First-principles data

cubic CoMn₇ (Fm3̄m) by BLYP -> electronic density of states near the Fermi level (within about 0.2 eV) 1.416 states/eV per atom, maximum local spin moment 0.003 μB
hexagonal Ti₃Ir₂Ge₃ (P6̄2m) by v2-sregTM -> electronic density of states near the Fermi level (within about 0.2 eV) 0.716 states/eV per atom
orthorhombic Rb₂NaAgTiSe₄ (C222), pressure: 4 GPa by r²SCAN50 -> computed energy band gap 4.4 eV
BaAu2SnSe4 (I222) by DFT-PBEsol -> hole conductivity effective mass (directional harmonic mean) 0.396 m0, shear modulus (VRH average) 9.50 GPa, Hill Young's modulus EH 25.80 GPa, ν_VRH 0.358, longitudinal wave velocity of the polycrystalline aggregate 2.456 km/s
hexagonal SrLiAs (P6̄m2) by DFT-r2SCAN (remark: without LO-TO splitting) -> highest-frequency Γ mode without LO–TO splitting 401 cm⁻¹
cubic TaPtAl (F4̄3m) by DFT-r2SCAN -> E_form -0.8 eV atom⁻¹
orthorhombic HfMoSi₄C₆ (Pmm2) by DFT-HSE06 -> E_form 0.0 eV atom⁻¹
tetragonal Pd₂CuIn (I4/mmm) by SevenNet-0 (machine-learned potential) -> average volume per atom 16 A^3/atom
WNi3Mg2 (P4/mmm) by SevenNet-0 (machine-learned potential) (remark: doubtful: it relaxed to a cell whose proportions differ from the given one's by over 8%; without LO-TO splitting) -> highest-frequency Γ mode without LO–TO splitting 281 cm⁻¹
monoclinic Sn₄SSe₂Te (C2/m) by DFT-HSE06 -> computed energy band gap 0.0 eV
rhombohedral HgIn₄Sb₄S (R3m) by DFT-r2SCAN -> lowest optical phonon frequency at Γ (imaginary shown as negative) 10.77 cm⁻¹
Ba4PoTe3 (Pm-3m), +2.4% biaxial strain in the (001) plane, other dimensions held by DFT-r2SCAN -> computed minimum direct band gap 1.993 eV
triclinic SbAsO₂F₂ (P1) by r²SCAN+D3(BJ) -> maximum zone-centre vibrational frequency of the computational cell 772.1 cm⁻¹
trigonal RbPtO₆Cl (P312), uniaxial strain ∥ [0001]: -1% by optB88-vdW -> strain energy 0.294 meV atom⁻¹, uniaxial normal stress (compression negative) -0.633 GPa
trigonal MgCd₃Zn₂Se₆ (P3m1) by DFT-PBEsol -> elastic stiffness constant C13 37.94 GPa, elastic stiffness constant C33 95.64 GPa, elastic stiffness constant C44 14.52 GPa, ν_VRH 0.355, longitudinal wave velocity of the polycrystalline aggregate 3.853 km/s, polycrystalline shear wave velocity 1.829 km/s
hexagonal Hf₂Ta₂Al₃ (P6/mmm) by HISS -> electronic density of states near the Fermi level (within about 0.2 eV) 0.367 states/eV per atom